Calculations on an ordered monolayer of the alkyne C10H18 (R-C≡CH → RCC* + ½ H2, R = octyl) on pristine Cu(111) (4.55 molecules per nm², 1 per cell) with BEEF-vdW on rev-vdW-DF2 geometries (remark: not checked against measurements) yield a per-molecule reaction energy ΔE_r (from the uncoated surface and gaseous reactant, ΔE_r < 0 favorable) of -0.73 eV and a bare-substrate work function of 4.97 eV.